Q: What does r2SCAN+U give for monoclinic AgNiCo3O8 [C2/m] (remark: has imaginary modes; without LO-TO splitting)?
A: The maximum zone-center phonon frequency (no LO-TO splitting) is 627 cm⁻¹.

Q: What does r2SCAN+U give for Ruddlesden-Popper Sr3Fe2O6 [I4/mmm]?
A: The phonon contribution to the Helmholtz free energy (T = 50 K) is 54 meV atom⁻¹, the phonon contribution to the Helmholtz free energy (T = 100 K) is 52 meV atom⁻¹, the phonon contribution to the Helmholtz free energy (T = 200 K) is 40 meV atom⁻¹, the phonon contribution to the Helmholtz free energy (T = 298 K) is 21 meV atom⁻¹, the phonon contribution to the Helmholtz free energy (T = 600 K) is -79 meV atom⁻¹ and the phonon contribution to the Helmholtz free energy (T = 1000 K) is -268 meV atom⁻¹.

Task: estimate the r2SCAN result for chlorspodiosite (Ca2(PO4)Cl) (T = 600 K).
Answer: 50% thermal conductivity accumulation frequency at 100 nm grain size 87 cm⁻¹ and 90% thermal conductivity accumulation frequency at 100 nm grain size 289 cm⁻¹

Task: estimate the r2SCAN+U and HSE06 result for MgAlCrO4 [Imma].
Answer: static relative permittivity 8

Task: estimate the r2SCAN result for RbH3P2O6 [P-1].
Answer: highest phonon frequency ω_max 2946 cm⁻¹, highest LO phonon frequency at Γ 2944 cm⁻¹, first moment of the normalized phonon density of states 710 cm⁻¹, Debye temperature from the first moment of the phonon density of states 1363 K, widest phononic band gap 504 cm⁻¹ and zero-point vibrational energy (ZPVE) 132.1 meV atom⁻¹

Q: What does HSE06 + spin-orbit coupling give for holes in KMgH9C2O10 [P-1] (remark: The holes are so heavy that they may hop rather than move in bands, which the calculation assumes)?
A: The S (900 K, doping 1e+18 cm⁻³) is 808 μV/K, the S (900 K, doping 1e+19 cm⁻³) is 610 μV/K, the S (900 K, doping 1e+20 cm⁻³) is 410 μV/K and the S (900 K, doping 1e+21 cm⁻³) is 206 μV/K.

Task: estimate the r2SCAN result for trigonal YSc2N3 [P-3m1] (remark: without LO-TO splitting).
Answer: maximum zone-center phonon frequency (no LO-TO splitting) 635 cm⁻¹

Task: estimate the r2SCAN+U result for orthorhombic PbMnO(BO3) [Pnma] (T = 300 K).
Answer: κL 2.6 W m⁻¹ K⁻¹, lattice thermal conductivity κl in the absence of isotopic disorder 2.7 W m⁻¹ K⁻¹, lattice thermal conductivity including grain-boundary scattering (100 nm grains) 2.0 W m⁻¹ K⁻¹, phonon thermal diffusivity 1.1 mm²/s, constant-volume heat capacity 2.31 MJ/(m³ K) and heat-capacity-weighted mean anharmonic linewidth relative to frequency (%) 2.5